With PET-OMat-S (machine-learned potential), we obtain for GaAl2Bi3 in P3m1 a C44 of 18.25 GPa, a VRH Poisson's ratio of 0.266, a longitudinal acoustic velocity (polycrystalline average) of 3.246 km s⁻¹, a vt (polycrystal) of 1.834 km s⁻¹ and a Debye temperature from elastic constants of 188.0 K.